Within DFT-r2SCAN, KAgPtF6 in P-31c is found to have a mean Bader basin volume (K) of 18.9 Å³, a mean Bader basin volume (Ag) of 21.6 Å³, a mean Bader basin volume (Pt) of 12.5 Å³ and a mean Bader basin volume (F) of 13.8 Å³.
Within DFT-r2SCAN, CaThV2O8 in I-4m2 is found to have a mean Bader basin volume (Ca) of 11.6 Å³, a mean Bader basin volume (Th) of 17.0 Å³, a mean Bader basin volume (V) of 7.5 Å³ and a mean Bader basin volume (O) of 15.8 Å³.
Within DFT-r2SCAN, SrMg3Au2 in P6/mmm is found to have a mean Bader basin volume (Sr) of 20.7 Å³, a mean Bader basin volume (Mg) of 9.9 Å³ and a mean Bader basin volume (Au) of 44.3 Å³.
CaPt2Al2 in I4/mmm was studied in DFT-r2SCAN, where its mean Bader basin volume (Ca) equals 13.4 Å³, its mean Bader basin volume (Pt) equals 33.4 Å³ and its mean Bader basin volume (Al) equals 6.6 Å³.
Cs3Ag2NiCl9 in P-3m1 was studied in r²SCAN+U+rVV10, where its mean Bader basin volume (Cs) equals 33.7 Å³, its mean Bader basin volume (Ag) equals 16.0 Å³, its mean Bader basin volume (Ni) equals 10.2 Å³ and its mean Bader basin volume (Cl) equals 26.8 Å³.
Within r²SCAN+rVV10, Y2ScSe4 in Imma is found to have a mean Bader basin volume (Y) of 15.1 Å³, a mean Bader basin volume (Sc) of 11.4 Å³ and a mean Bader basin volume (Se) of 33.3 Å³.
Within DFT-r2SCAN, YIr4B4 in P42/n is found to have a mean Bader basin volume (Y) of 14.6 Å³, a mean Bader basin volume (Ir) of 17.8 Å³ and a mean Bader basin volume (B) of 7.2 Å³.
Within DFT-r2SCAN, SrMgSn in P63mc is found to have a mean Bader basin volume (Sr) of 21.4 Å³, a mean Bader basin volume (Mg) of 10.4 Å³ and a mean Bader basin volume (Sn) of 57.8 Å³.
Ba3Lu2O5S in P4/mmm was studied in DFT-r2SCAN, where its mean Bader basin volume (Ba) equals 24.7 Å³, its mean Bader basin volume (Lu) equals 12.4 Å³, its mean Bader basin volume (O) equals 15.2 Å³ and its mean Bader basin volume (S) equals 36.9 Å³.
La6AsSe5 in C2/m was studied in r²SCAN+rVV10, where its mean Bader basin volume (La) equals 23.4 Å³, its mean Bader basin volume (As) equals 34.4 Å³ and its mean Bader basin volume (Se) equals 33.0 Å³.
NiRhF6 in Fm-3m was studied in r²SCAN+U, where its mean Bader basin volume (Ni) equals 8.5 Å³, its mean Bader basin volume (Rh) equals 10.5 Å³ and its mean Bader basin volume (F) equals 14.7 Å³.
Within r²SCAN+U, MnIn(BF4)F2 in C2 is found to have a mean Bader basin volume (Mn) of 11.7 Å³, a mean Bader basin volume (In) of 37.0 Å³, a mean Bader basin volume (B) of 1.0 Å³ and a mean Bader basin volume (F) of 16.7 Å³.
Within DFT-r2SCAN, Y3Co6Sn5 in Immm is found to have a mean Bader basin volume (Y) of 15.9 Å³, a mean Bader basin volume (Co) of 15.1 Å³ and a mean Bader basin volume (Sn) of 24.5 Å³.
Nd2Co2Al in Immm was studied in DFT-r2SCAN, where its mean Bader basin volume (Nd) equals 21.5 Å³, its mean Bader basin volume (Co) equals 21.1 Å³ and its mean Bader basin volume (Al) equals 17.4 Å³.
CaPb2As2 in R-3m was studied in r²SCAN+rVV10, where its mean Bader basin volume (Ca) equals 14.4 Å³, its mean Bader basin volume (Pb) equals 30.7 Å³ and its mean Bader basin volume (As) equals 33.2 Å³.
Within DFT-r2SCAN, VMoCr2 in P4/mmm is found to have a mean Bader basin volume (V) of 11.1 Å³, a mean Bader basin volume (Mo) of 16.7 Å³ and a mean Bader basin volume (Cr) of 12.6 Å³.
Within r²SCAN+U, Rb2PbCoF6 in C2/m is found to have a mean Bader basin volume (Rb) of 25.5 Å³, a mean Bader basin volume (Pb) of 20.5 Å³, a mean Bader basin volume (Co) of 9.1 Å³ and a mean Bader basin volume (F) of 15.6 Å³.
Within DFT-r2SCAN, ordered Ta0.5Nb0.5Pd3 in Pmm2 is found to have a mean Bader basin volume (Ta) of 13.0 Å³, a mean Bader basin volume (Nb) of 12.8 Å³ and a mean Bader basin volume (Pd) of 16.0 Å³.
Within r²SCAN+rVV10, K6InTe4Cl in P63mc is found to have a mean Bader basin volume (K) of 23.6 Å³, a mean Bader basin volume (In) of 22.6 Å³, a mean Bader basin volume (Te) of 59.4 Å³ and a mean Bader basin volume (Cl) of 35.9 Å³.
Cr4RhIr7 in P-1 was studied in DFT-r2SCAN, where its mean Bader basin volume (Cr) equals 9.6 Å³, its mean Bader basin volume (Rh) equals 13.4 Å³ and its mean Bader basin volume (Ir) equals 16.2 Å³.
Within r²SCAN+U, MgCoTeO6 in P-31c is found to have a mean Bader basin volume (Mg) of 5.0 Å³, a mean Bader basin volume (Co) of 6.5 Å³, a mean Bader basin volume (Te) of 8.4 Å³ and a mean Bader basin volume (O) of 12.5 Å³.
Ti2V2Al3 in Cmmm was studied in DFT-r2SCAN, where its mean Bader basin volume (Ti) equals 12.6 Å³, its mean Bader basin volume (V) equals 14.4 Å³ and its mean Bader basin volume (Al) equals 17.1 Å³.
Within DFT-r2SCAN, Cs2CeZnO4 in I-4 is found to have a mean Bader basin volume (Cs) of 33.5 Å³, a mean Bader basin volume (Ce) of 19.3 Å³, a mean Bader basin volume (Zn) of 11.6 Å³ and a mean Bader basin volume (O) of 17.8 Å³.
ordered Cs0.5Rb0.5InCl2 in P2/m was studied in r²SCAN+rVV10, where its mean Bader basin volume (Cs) equals 38.0 Å³, its mean Bader basin volume (Rb) equals 29.2 Å³, its mean Bader basin volume (In) equals 32.4 Å³ and its mean Bader basin volume (Cl) equals 36.4 Å³.
Within DFT-r2SCAN, ScInAl2 in P4/mmm is found to have a mean Bader basin volume (Sc) of 12.0 Å³, a mean Bader basin volume (In) of 25.2 Å³ and a mean Bader basin volume (Al) of 19.0 Å³.
RbSiSe3 in P-1 was studied in r²SCAN+rVV10, where its mean Bader basin volume (Rb) equals 28.7 Å³, its mean Bader basin volume (Si) equals 8.5 Å³ and its mean Bader basin volume (Se) equals 36.9 Å³.
Within r²SCAN+U, Li2Mn(CO3)(PO4) in P21/m is found to have a mean Bader basin volume (Li) of 3.5 Å³, a mean Bader basin volume (Mn) of 8.1 Å³, a mean Bader basin volume (C) of 3.4 Å³, a mean Bader basin volume (P) of 2.7 Å³ and a mean Bader basin volume (O) of 15.7 Å³.
TiMoGe in Pnma was studied in DFT-r2SCAN, where its mean Bader basin volume (Ti) equals 10.9 Å³, its mean Bader basin volume (Mo) equals 17.5 Å³ and its mean Bader basin volume (Ge) equals 18.9 Å³.
Within DFT-r2SCAN, ordered TaW2.5Mo2.5 in C2/m is found to have a mean Bader basin volume (Ta) of 14.4 Å³, a mean Bader basin volume (W) of 17.3 Å³ and a mean Bader basin volume (Mo) of 15.6 Å³.
La3Tl in Pm-3m was studied in DFT-r2SCAN, where its mean Bader basin volume (La) equals 29.8 Å³ and its mean Bader basin volume (Tl) equals 41.4 Å³.
AgHfGeO5 in C2/c was studied in DFT-r2SCAN, where its mean Bader basin volume (Ag) equals 17.0 Å³, its mean Bader basin volume (Hf) equals 9.8 Å³, its mean Bader basin volume (Ge) equals 7.7 Å³ and its mean Bader basin volume (O) equals 14.0 Å³.
Within DFT-r2SCAN, Ti4Nb3In in P4/mmm is found to have a mean Bader basin volume (Ti) of 12.7 Å³, a mean Bader basin volume (Nb) of 22.5 Å³ and a mean Bader basin volume (In) of 24.6 Å³.